V_Si near the interface of SiO2 on polar 4H-SiC surfaces (interface model 3), z = 5.8 Å on the 4H-SiC side of interface 1 (Si-face (0001) 4H-SiC against SiO2), bonded to 4 C atoms
functional: HSE06
remark: one site in one model; shallow levels aren't counted; the defect moves or rebonds away from this site; includes a wider rearrangement of the stack
q(EF = E_VBM), 4H-SiC: 2 e
stable charge state at the CBM of 4H-SiC: -3 e